Calculated properties

B₄CaFe in Pbam was studied in r2SCAN, where its modulus of rigidity equals 184 GPa and its Young modulus equals 414 GPa.
HgMn₅Rb₂Te₈Tl₂ in Pba2 was studied in r2SCAN+rVV10, where its modulus of rigidity equals 10 GPa and its Young modulus equals 26 GPa.
Within r2SCAN, CaCu₂O₄ in I4₁/a is found to have a modulus of rigidity of 60 GPa and a Young modulus of 156 GPa.
Within r2SCAN, RhScSe in F4̄3m is found to have a modulus of rigidity of 39 GPa and a Young modulus of 107 GPa.
ScGe3 in Pm-3m was studied in r2SCAN, where its modulus of rigidity equals 21 GPa and its Young modulus equals 59 GPa.
Within r2SCAN, Ni3TeO6 in Ia-3 is found to have a modulus of rigidity of 80 GPa and a Young modulus of 208 GPa.
Within r2SCAN, Ba3SnO in Imma is found to have a modulus of rigidity of 26 GPa and a Young modulus of 63 GPa.
Within r2SCAN+rVV10, Bi₅Li₂PbSbSn in R3m is found to have a modulus of rigidity of 19 GPa and a Young modulus of 48 GPa.
Within r2SCAN, Fe₂H₁₂Mn₅ in R3 is found to have a modulus of rigidity of 39 GPa and a Young modulus of 96 GPa.
Zr3Al in Pm-3n was studied in PBEsol, where its modulus of rigidity equals 50 GPa and its Young modulus equals 129 GPa. As measured, Zr3Al (L1_2, Pm-3m) has a Young's modulus of 135 GPa.
Within r2SCAN, Mg₄O₁₀Sn₃ in P1̄ is found to have a modulus of rigidity of 86 GPa and a Young modulus of 217 GPa.
Within r2SCAN, AlMg₃N₃ in R3m is found to have a modulus of rigidity of 88 GPa and a Young modulus of 217 GPa.
Within r2SCAN+U, AlCrMoO₆ in P4₂nm is found to have a modulus of rigidity of 121 GPa and a Young modulus of 309 GPa.
Heusler Co₂FeSi was studied in r2SCAN, where its modulus of rigidity equals 124 GPa and its Young modulus equals 315 GPa.
Co₂LuSi₂ in P4/nmm was studied in r2SCAN, where its modulus of rigidity equals 73 GPa and its Young modulus equals 192 GPa.
BaNb₃O₆ in P6̄2m was studied in PBEsol, where its modulus of rigidity equals 67 GPa and its Young modulus equals 170 GPa.